First-principles data

Ca2ScAlO (P4/mmm, no. 123) was studied in DFT (r2SCAN), where its reflectivity (450 nm) equals 45 %, its reflectivity (550 nm) equals 51 %, its reflectivity (633 nm) equals 55 % and its reflectivity (650 nm) equals 55 %.
Within DFT (r2SCAN), ZrTa4Nb5 (P4/mmm, no. 123) is found to have a reflectivity (450 nm) of 48 %, a reflectivity (550 nm) of 44 %, a reflectivity (633 nm) of 58 % and a reflectivity (650 nm) of 60 %.
Within DFT (r2SCAN), Sr2InAl (P4/mmm, no. 123) is found to have a reflectivity (450 nm) of 67 %, a reflectivity (550 nm) of 57 %, a reflectivity (633 nm) of 59 % and a reflectivity (650 nm) of 60 %.
Ti8Ni3Ru (P4/mmm, no. 123) was studied in DFT (r2SCAN), where its reflectivity (450 nm) equals 52 %, its reflectivity (550 nm) equals 57 %, its reflectivity (633 nm) equals 56 % and its reflectivity (650 nm) equals 56 %.
TiVMn2 (Fm-3m) was studied in DFT (r2SCAN), where its reflectivity (450 nm) equals 48 %, its reflectivity (550 nm) equals 51 %, its reflectivity (633 nm) equals 52 % and its reflectivity (650 nm) equals 53 %.
Within DFT (r2SCAN), YPt4In4 (P63/mmc, no. 194) is found to have a reflectivity (450 nm) of 43 %, a reflectivity (550 nm) of 51 %, a reflectivity (633 nm) of 60 % and a reflectivity (650 nm) of 61 %.
Within DFT (r2SCAN), Ni2RuIr (Cm, no. 8) is found to have a reflectivity (450 nm) of 72 %, a reflectivity (550 nm) of 76 %, a reflectivity (633 nm) of 77 % and a reflectivity (650 nm) of 78 %.
Mg8Au2In (C2/m) was studied in DFT (r2SCAN), where its reflectivity (450 nm) equals 79 %, its reflectivity (550 nm) equals 81 %, its reflectivity (633 nm) equals 81 % and its reflectivity (650 nm) equals 81 %.
MgFeRh2 (P4/mmm, no. 123) was studied in DFT (r2SCAN), where its reflectivity (450 nm) equals 59 %, its reflectivity (550 nm) equals 63 %, its reflectivity (633 nm) equals 61 % and its reflectivity (650 nm) equals 60 %.
Within DFT (r2SCAN), Zn13In (Fm-3c) is found to have a reflectivity (450 nm) of 79 %, a reflectivity (550 nm) of 78 %, a reflectivity (633 nm) of 78 % and a reflectivity (650 nm) of 79 %.
Within DFT (r2SCAN), Sc2Ni9Sn (P4/mmm) is found to have a reflectivity (450 nm) of 52 %, a reflectivity (550 nm) of 61 %, a reflectivity (633 nm) of 64 % and a reflectivity (650 nm) of 64 %.
Within DFT (r2SCAN), Ta5Mo2 (C2/m, no. 12) is found to have a reflectivity (450 nm) of 51 %, a reflectivity (550 nm) of 53 %, a reflectivity (633 nm) of 54 % and a reflectivity (650 nm) of 54 %.
Mg7Pd2Ag (P3m1, no. 156) was studied in DFT (r2SCAN), where its reflectivity (450 nm) equals 70 %, its reflectivity (550 nm) equals 70 %, its reflectivity (633 nm) equals 86 % and its reflectivity (650 nm) equals 86 %.
MnBe12 (I4/mmm, no. 139) was studied in DFT (r2SCAN), where its reflectivity (450 nm) equals 49 %, its reflectivity (550 nm) equals 46 %, its reflectivity (633 nm) equals 48 % and its reflectivity (650 nm) equals 48 %.
ZrRhIn5 (P4/mmm, no. 123) was studied in DFT (r2SCAN), where its reflectivity (450 nm) equals 53 %, its reflectivity (550 nm) equals 52 %, its reflectivity (633 nm) equals 52 % and its reflectivity (650 nm) equals 52 %.
CaNiPdAl5 (Imm2, no. 44) was studied in DFT (r2SCAN), where its reflectivity (450 nm) equals 57 %, its reflectivity (550 nm) equals 53 %, its reflectivity (633 nm) equals 54 % and its reflectivity (650 nm) equals 55 %.
Within DFT (r2SCAN), ScPdCuZn (F-43m, no. 216) is found to have a reflectivity (450 nm) of 35 %, a reflectivity (550 nm) of 30 %, a reflectivity (633 nm) of 75 % and a reflectivity (650 nm) of 78 %.
ScTiIr2 (P4/mmm, no. 123) was studied in DFT (r2SCAN), where its reflectivity (450 nm) equals 51 %, its reflectivity (550 nm) equals 52 %, its reflectivity (633 nm) equals 55 % and its reflectivity (650 nm) equals 56 %.
Within DFT (r2SCAN), Y2Cu3AgGe4 (P-4m2, no. 115) is found to have a reflectivity (450 nm) of 53 %, a reflectivity (550 nm) of 53 %, a reflectivity (633 nm) of 55 % and a reflectivity (650 nm) of 55 %.
Within DFT (r2SCAN), CoIr3 (P63/mmc, no. 194) is found to have a reflectivity (450 nm) of 65 %, a reflectivity (550 nm) of 69 %, a reflectivity (633 nm) of 70 % and a reflectivity (650 nm) of 70 %.
Within DFT (r2SCAN), Mg3Ni2IrIn3 (P-62m, no. 189) is found to have a reflectivity (450 nm) of 49 %, a reflectivity (550 nm) of 49 %, a reflectivity (633 nm) of 56 % and a reflectivity (650 nm) of 58 %.
Within DFT (r2SCAN), HfAu8 (I4/mmm, no. 139) is found to have a reflectivity (450 nm) of 42 %, a reflectivity (550 nm) of 46 %, a reflectivity (633 nm) of 64 % and a reflectivity (650 nm) of 64 %.
BaAu11Ga (C2/m) was studied in DFT (r2SCAN), where its reflectivity (450 nm) equals 48 %, its reflectivity (550 nm) equals 61 %, its reflectivity (633 nm) equals 69 % and its reflectivity (650 nm) equals 70 %.
Sc2RhGa3 (Fmmm, no. 69) was studied in DFT (r2SCAN), where its reflectivity (450 nm) equals 49 %, its reflectivity (550 nm) equals 54 %, its reflectivity (633 nm) equals 55 % and its reflectivity (650 nm) equals 56 %.
Within DFT (r2SCAN), ScMg (P4/nmm, no. 129) is found to have a reflectivity (450 nm) of 54 %, a reflectivity (550 nm) of 62 %, a reflectivity (633 nm) of 59 % and a reflectivity (650 nm) of 59 %.
Within DFT (r2SCAN), Ca2Pd3As5 (Ibam, no. 72) is found to have a reflectivity (450 nm) of 45 %, a reflectivity (550 nm) of 49 %, a reflectivity (633 nm) of 53 % and a reflectivity (650 nm) of 54 %.
ScCuGe (Pnma, no. 62) was studied in DFT (r2SCAN), where its reflectivity (450 nm) equals 46 %, its reflectivity (550 nm) equals 52 %, its reflectivity (633 nm) equals 53 % and its reflectivity (650 nm) equals 54 %.
Within DFT (r2SCAN), TaW4Mo (P21/m, no. 11) is found to have a reflectivity (450 nm) of 53 %, a reflectivity (550 nm) of 53 %, a reflectivity (633 nm) of 58 % and a reflectivity (650 nm) of 59 %.
Within DFT (r2SCAN), PtCu4Zn3 (Pmma, no. 51) is found to have a reflectivity (450 nm) of 58 %, a reflectivity (550 nm) of 70 %, a reflectivity (633 nm) of 79 % and a reflectivity (650 nm) of 80 %.
LaNi2Zn4 (P42/mnm, no. 136) was studied in DFT (r2SCAN), where its reflectivity (450 nm) equals 55 %, its reflectivity (550 nm) equals 58 %, its reflectivity (633 nm) equals 60 % and its reflectivity (650 nm) equals 60 %.
In8GaSn2 (Immm, no. 71) was studied in DFT (r2SCAN), where its reflectivity (450 nm) equals 87 %, its reflectivity (550 nm) equals 87 %, its reflectivity (633 nm) equals 86 % and its reflectivity (650 nm) equals 86 %.
ScZr2Co (Pnma, no. 62) was studied in DFT (r2SCAN), where its reflectivity (450 nm) equals 53 %, its reflectivity (550 nm) equals 58 %, its reflectivity (633 nm) equals 57 % and its reflectivity (650 nm) equals 58 %.